Calculated properties

Q: What does scalar-relativistic LDA give for an isolated neutral Ti–Mn atom pair (lowest-lying state found, measured from the free-atom dissociation limit) (remark: not checked against measurements)?
A: The interaction energy ΔE_int at 0.5 Å is 1019.0 eV, the interaction energy ΔE_int at 0.6 Å is 521.0 eV, the interaction energy ΔE_int at 0.7 Å is 273.1 eV, the interaction energy ΔE_int at 0.8 Å is 148.2 eV, the interaction energy ΔE_int at 0.9 Å is 82.21 eV and the interaction energy ΔE_int at 1 Å is 44.90 eV.

Task: estimate the scalar-relativistic LDA result for an isolated neutral Li–Tl atom pair (lowest-lying state found, measured from the free-atom dissociation limit) (remark: not checked against measurements).
Answer: interaction energy ΔE_int at 0.4 Å 778.2 eV, interaction energy ΔE_int at 0.45 Å 561.8 eV, interaction energy ΔE_int at 0.5 Å 415.3 eV and interaction energy ΔE_int at 0.6 Å 241.1 eV

Task: estimate the scalar-relativistic ωB97M-V result for an isolated pair of neutral La and Ta atoms (lowest electronic state found, relative to the separate atoms) (remark: not checked against measurements).
Answer: interaction energy ΔE_int at 0.4 Å 8659.6 eV, interaction energy ΔE_int at 0.45 Å 5975.8 eV, interaction energy ΔE_int at 0.5 Å 4270.4 eV, interaction energy ΔE_int at 0.6 Å 2334.4 eV, interaction energy ΔE_int at 0.7 Å 1332.4 eV and interaction energy ΔE_int at 0.8 Å 788.2 eV

Q: What does scalar-relativistic CCSD(T) give for an isolated neutral S–Tl atom pair (lowest-lying state found, measured from the free-atom dissociation limit) (remark: not checked against measurements; lacks spin-orbit coupling, which matters here)?
A: The interaction energy ΔE_int at 1.6 Å is 9.093 eV, the interaction energy ΔE_int at 1.8 Å is 1.634 eV, the interaction energy ΔE_int at 2 Å is -1.460 eV and the interaction energy ΔE_int at 2.2 Å is -2.530 eV.

Q: What does scalar-relativistic PBE0 give for an isolated neutral Nb–Re atom pair (lowest-lying state found, measured from the free-atom dissociation limit) (remark: not checked against measurements; lacks spin-orbit coupling, which matters here)?
A: The interaction energy ΔE_int at 1.1 Å is 129.2 eV, the interaction energy ΔE_int at 1.2 Å is 75.67 eV, the interaction energy ΔE_int at 1.3 Å is 42.84 eV, the interaction energy ΔE_int at 1.4 Å is 22.66 eV, the interaction energy ΔE_int at 1.5 Å is 10.46 eV and the interaction energy ΔE_int at 1.6 Å is 3.310 eV.

Task: estimate the scalar-relativistic CCSD(T) result for an isolated Ba⁰–Ba⁰ atom pair (lowest-lying state found, measured from the free-atom dissociation limit) (remark: not checked against measurements).
Answer: interaction energy ΔE_int at 2.8 Å 1.590 eV

Task: estimate the scalar-relativistic CCSD(T) result for an isolated neutral Mg–Sc atom pair (lowest-lying state found, measured from the free-atom dissociation limit) (remark: not checked against measurements).
Answer: interaction energy ΔE_int at 1.2 Å 33.53 eV, interaction energy ΔE_int at 1.3 Å 23.23 eV, interaction energy ΔE_int at 1.4 Å 16.38 eV, interaction energy ΔE_int at 1.5 Å 11.90 eV, interaction energy ΔE_int at 1.6 Å 8.885 eV and interaction energy ΔE_int at 1.8 Å 5.232 eV

Task: estimate the scalar-relativistic PBE0 result for an isolated neutral Fe–Mo atom pair (lowest-lying state found, measured from the free-atom dissociation limit) (remark: not checked against measurements).
Answer: interaction energy ΔE_int at 0.25 Å 11069.7 eV, interaction energy ΔE_int at 0.3 Å 7190.9 eV, interaction energy ΔE_int at 0.35 Å 4799.5 eV, interaction energy ΔE_int at 0.4 Å 3344.9 eV, interaction energy ΔE_int at 0.45 Å 2390.6 eV and interaction energy ΔE_int at 0.5 Å 1746.2 eV

Task: estimate the scalar-relativistic CCSD(T) result for an isolated neutral As–Y atom pair (lowest-lying state found, measured from the free-atom dissociation limit) (remark: not checked against measurements).
Answer: interaction energy ΔE_int at 0.4 Å 3855.4 eV, interaction energy ΔE_int at 0.45 Å 2758.3 eV, interaction energy ΔE_int at 0.5 Å 2044.6 eV, interaction energy ΔE_int at 0.6 Å 1113.0 eV, interaction energy ΔE_int at 0.7 Å 627.0 eV and interaction energy ΔE_int at 0.8 Å 380.3 eV

Task: estimate the scalar-relativistic r2SCAN result for an isolated neutral Li–Hg atom pair (lowest-lying state found, measured from the free-atom dissociation limit) (remark: not checked against measurements).
Answer: interaction energy ΔE_int at 0.4 Å 765.3 eV, interaction energy ΔE_int at 0.45 Å 551.6 eV, interaction energy ΔE_int at 0.5 Å 406.6 eV, interaction energy ΔE_int at 0.6 Å 234.7 eV, interaction energy ΔE_int at 0.7 Å 143.8 eV and interaction energy ΔE_int at 0.8 Å 91.33 eV

Task: estimate the scalar-relativistic MP2 result for an isolated neutral F–Cl atom pair (lowest-lying state found, measured from the free-atom dissociation limit) (remark: not checked against measurements).
Answer: interaction energy ΔE_int at 0.1 Å 11320.8 eV, interaction energy ΔE_int at 0.125 Å 7949.5 eV, interaction energy ΔE_int at 0.15 Å 5870.3 eV, interaction energy ΔE_int at 0.2 Å 3478.6 eV, interaction energy ΔE_int at 0.25 Å 2191.9 eV and interaction energy ΔE_int at 0.3 Å 1450.5 eV

Task: estimate the scalar-relativistic PBE0 result for an isolated neutral Ag–Ba atom pair (lowest-lying state found, measured from the free-atom dissociation limit) (remark: not checked against measurements).
Answer: interaction energy ΔE_int at 0.35 Å 9482.6 eV, interaction energy ΔE_int at 0.4 Å 6610.4 eV, interaction energy ΔE_int at 0.45 Å 4774.9 eV, interaction energy ΔE_int at 0.5 Å 3524.0 eV, interaction energy ΔE_int at 0.6 Å 1974.3 eV and interaction energy ΔE_int at 0.7 Å 1151.7 eV

Task: estimate the scalar-relativistic ωB97M-V result for an isolated neutral Hg–Tl atom pair (lowest-lying state found, measured from the free-atom dissociation limit) (remark: not checked against measurements; lacks spin-orbit coupling, which matters here).
Answer: interaction energy ΔE_int at 1.2 Å 173.6 eV, interaction energy ΔE_int at 1.3 Å 115.3 eV, interaction energy ΔE_int at 1.4 Å 76.23 eV, interaction energy ΔE_int at 1.5 Å 50.71 eV, interaction energy ΔE_int at 1.6 Å 33.38 eV and interaction energy ΔE_int at 1.8 Å 14.40 eV

Task: estimate the scalar-relativistic LDA result for an isolated neutral Ti–Cd atom pair (lowest-lying state found, measured from the free-atom dissociation limit) (remark: not checked against measurements).
Answer: interaction energy ΔE_int at 2.2 Å 0.134 eV, interaction energy ΔE_int at 2.4 Å -0.541 eV and interaction energy ΔE_int at 2.6 Å -0.780 eV

Q: What does scalar-relativistic PBE0 give for an isolated pair of neutral Cl and Hg atoms (lowest electronic state found, relative to the separate atoms) (remark: not checked against measurements)?
A: The interaction energy ΔE_int at 1.3 Å is 41.10 eV, the interaction energy ΔE_int at 1.4 Å is 26.58 eV, the interaction energy ΔE_int at 1.5 Å is 16.82 eV, the interaction energy ΔE_int at 1.6 Å is 10.29 eV, the interaction energy ΔE_int at 1.8 Å is 3.084 eV and the interaction energy ΔE_int at 2 Å is 0.100 eV.

Task: estimate the scalar-relativistic MP2 result for an isolated neutral Fe–Tl atom pair (lowest-lying state found, measured from the free-atom dissociation limit) (remark: not checked against measurements; lacks spin-orbit coupling, which matters here; less sure, as one determinant describes the pair poorly).
Answer: interaction energy ΔE_int at 1.4 Å 35.29 eV, interaction energy ΔE_int at 1.5 Å 23.53 eV, interaction energy ΔE_int at 1.6 Å 15.33 eV and interaction energy ΔE_int at 1.8 Å 5.960 eV

Q: What does scalar-relativistic LDA give for an isolated neutral Ga–Kr atom pair (lowest-lying state found, measured from the free-atom dissociation limit) (remark: not checked against measurements)?
A: The interaction energy ΔE_int at 0.6 Å is 1009.7 eV, the interaction energy ΔE_int at 0.7 Å is 566.1 eV, the interaction energy ΔE_int at 0.8 Å is 326.0 eV, the interaction energy ΔE_int at 0.9 Å is 198.7 eV, the interaction energy ΔE_int at 1 Å is 127.0 eV and the interaction energy ΔE_int at 1.1 Å is 83.69 eV.

Task: estimate the scalar-relativistic CCSD(T) result for an isolated neutral Cl–Ta atom pair (lowest-lying state found, measured from the free-atom dissociation limit) (remark: not checked against measurements; lacks spin-orbit coupling, which matters here).
Answer: interaction energy ΔE_int at 1.6 Å 5.631 eV

Q: What does scalar-relativistic Hartree-Fock give for an isolated neutral As–Sb atom pair (lowest-lying state found, measured from the free-atom dissociation limit) (remark: not checked against measurements)?
A: The interaction energy ΔE_int at 0.3 Å is 10089.9 eV, the interaction energy ΔE_int at 0.35 Å is 6827.5 eV, the interaction energy ΔE_int at 0.4 Å is 4832.4 eV, the interaction energy ΔE_int at 0.45 Å is 3401.7 eV, the interaction energy ΔE_int at 0.5 Å is 2446.5 eV and the interaction energy ΔE_int at 0.6 Å is 1376.2 eV.

Q: What does scalar-relativistic r2SCAN give for an isolated neutral S–Co atom pair (lowest-lying state found, measured from the free-atom dissociation limit) (remark: not checked against measurements)?
A: The interaction energy ΔE_int at 0.2 Å is 8243.2 eV, the interaction energy ΔE_int at 0.25 Å is 5185.9 eV, the interaction energy ΔE_int at 0.3 Å is 3389.0 eV, the interaction energy ΔE_int at 0.35 Å is 2291.7 eV, the interaction energy ΔE_int at 0.4 Å is 1590.6 eV and the interaction energy ΔE_int at 0.45 Å is 1135.4 eV.

Q: What does scalar-relativistic LDA give for an isolated neutral Rb–Ir atom pair (lowest-lying state found, measured from the free-atom dissociation limit) (remark: not checked against measurements)?
A: The interaction energy ΔE_int at 0.35 Å is 9652.4 eV, the interaction energy ΔE_int at 0.4 Å is 6640.3 eV, the interaction energy ΔE_int at 0.45 Å is 4673.7 eV, the interaction energy ΔE_int at 0.5 Å is 3315.1 eV, the interaction energy ΔE_int at 0.6 Å is 1751.6 eV and the interaction energy ΔE_int at 0.7 Å is 1003.1 eV.

Task: estimate the scalar-relativistic CCSD(T) result for an isolated neutral N–Pd atom pair (lowest-lying state found, measured from the free-atom dissociation limit) (remark: not checked against measurements).
Answer: interaction energy ΔE_int at 0.45 Å 889.8 eV, interaction energy ΔE_int at 0.5 Å 661.9 eV, interaction energy ΔE_int at 0.6 Å 363.6 eV, interaction energy ΔE_int at 0.7 Å 198.6 eV, interaction energy ΔE_int at 0.8 Å 110.6 eV and interaction energy ΔE_int at 0.9 Å 63.04 eV

Q: What does scalar-relativistic LDA give for an isolated neutral N–La atom pair (lowest-lying state found, measured from the free-atom dissociation limit) (remark: not checked against measurements)?
A: The interaction energy ΔE_int at 0.5 Å is 768.3 eV, the interaction energy ΔE_int at 0.6 Å is 434.3 eV, the interaction energy ΔE_int at 0.7 Å is 261.0 eV, the interaction energy ΔE_int at 0.8 Å is 160.8 eV, the interaction energy ΔE_int at 0.9 Å is 96.69 eV and the interaction energy ΔE_int at 1 Å is 54.66 eV.

Q: What does scalar-relativistic CCSD(T) give for an isolated neutral Ni–In atom pair (lowest-lying state found, measured from the free-atom dissociation limit) (remark: not checked against measurements)?
A: The interaction energy ΔE_int at 1.4 Å is 24.32 eV, the interaction energy ΔE_int at 1.5 Å is 14.85 eV, the interaction energy ΔE_int at 1.6 Å is 8.785 eV, the interaction energy ΔE_int at 1.8 Å is 2.415 eV, the interaction energy ΔE_int at 2 Å is -0.222 eV and the interaction energy ΔE_int at 2.2 Å is -1.475 eV.

Q: What does scalar-relativistic r2SCAN give for an isolated neutral C–Sc atom pair (lowest-lying state found, measured from the free-atom dissociation limit) (remark: not checked against measurements)?
A: The interaction energy ΔE_int at 0.35 Å is 828.0 eV, the interaction energy ΔE_int at 0.4 Å is 597.0 eV, the interaction energy ΔE_int at 0.45 Å is 445.3 eV, the interaction energy ΔE_int at 0.5 Å is 339.0 eV, the interaction energy ΔE_int at 0.6 Å is 196.6 eV and the interaction energy ΔE_int at 0.7 Å is 110.2 eV.

Task: estimate the scalar-relativistic ωB97M-V result for an isolated neutral He–I atom pair (lowest-lying state found, measured from the free-atom dissociation limit) (remark: not checked against measurements).
Answer: interaction energy ΔE_int at 0.8 Å 62.89 eV, interaction energy ΔE_int at 0.9 Å 40.40 eV, interaction energy ΔE_int at 1 Å 26.68 eV, interaction energy ΔE_int at 1.1 Å 18.15 eV, interaction energy ΔE_int at 1.2 Å 12.67 eV and interaction energy ΔE_int at 1.3 Å 8.998 eV

Q: What does scalar-relativistic PBE0 give for an isolated pair of neutral Nb and Ru atoms (lowest electronic state found, relative to the separate atoms) (remark: not checked against measurements)?
A: The interaction energy ΔE_int at 0.7 Å is 876.4 eV, the interaction energy ΔE_int at 0.8 Å is 519.0 eV, the interaction energy ΔE_int at 0.9 Å is 302.5 eV, the interaction energy ΔE_int at 1 Å is 176.8 eV, the interaction energy ΔE_int at 1.1 Å is 103.6 eV and the interaction energy ΔE_int at 1.2 Å is 59.86 eV.

Task: estimate the scalar-relativistic LDA result for an isolated neutral F–Ti atom pair (lowest-lying state found, measured from the free-atom dissociation limit) (remark: not checked against measurements).
Answer: interaction energy ΔE_int at 0.9 Å 43.27 eV, interaction energy ΔE_int at 1 Å 24.49 eV, interaction energy ΔE_int at 1.1 Å 12.22 eV, interaction energy ΔE_int at 1.2 Å 3.981 eV, interaction energy ΔE_int at 1.3 Å -1.241 eV and interaction energy ΔE_int at 1.4 Å -4.378 eV

Q: What does scalar-relativistic LDA give for an isolated neutral Si–Ni atom pair (lowest-lying state found, measured from the free-atom dissociation limit) (remark: not checked against measurements)?
A: The interaction energy ΔE_int at 0.2 Å is 7469.4 eV, the interaction energy ΔE_int at 0.25 Å is 4734.0 eV, the interaction energy ΔE_int at 0.3 Å is 3086.5 eV, the interaction energy ΔE_int at 0.35 Å is 2088.2 eV, the interaction energy ΔE_int at 0.4 Å is 1453.7 eV and the interaction energy ΔE_int at 0.45 Å is 1039.0 eV.

Q: What does scalar-relativistic Hartree-Fock give for an isolated neutral Be–Te atom pair (lowest-lying state found, measured from the free-atom dissociation limit) (remark: not checked against measurements)?
A: The interaction energy ΔE_int at 0.9 Å is 69.98 eV, the interaction energy ΔE_int at 1 Å is 47.03 eV, the interaction energy ΔE_int at 1.1 Å is 32.19 eV, the interaction energy ΔE_int at 1.2 Å is 21.98 eV, the interaction energy ΔE_int at 1.3 Å is 14.65 eV and the interaction energy ΔE_int at 1.4 Å is 9.343 eV.

Task: estimate the scalar-relativistic CCSD(T) result for an isolated neutral Na–Ca atom pair (lowest-lying state found, measured from the free-atom dissociation limit) (remark: not checked against measurements).
Answer: interaction energy ΔE_int at 0.9 Å 88.55 eV, interaction energy ΔE_int at 1 Å 63.22 eV, interaction energy ΔE_int at 1.1 Å 44.87 eV, interaction energy ΔE_int at 1.2 Å 31.50 eV, interaction energy ΔE_int at 1.3 Å 22.09 eV and interaction energy ΔE_int at 1.4 Å 15.69 eV

Task: estimate the scalar-relativistic ωB97M-V result for an isolated neutral Zr–Pt atom pair (lowest-lying state found, measured from the free-atom dissociation limit) (remark: not checked against measurements; lacks spin-orbit coupling, which matters here).
Answer: interaction energy ΔE_int at 1.1 Å 145.3 eV, interaction energy ΔE_int at 1.2 Å 88.85 eV, interaction energy ΔE_int at 1.3 Å 53.93 eV, interaction energy ΔE_int at 1.4 Å 31.95 eV, interaction energy ΔE_int at 1.5 Å 17.90 eV and interaction energy ΔE_int at 1.6 Å 8.994 eV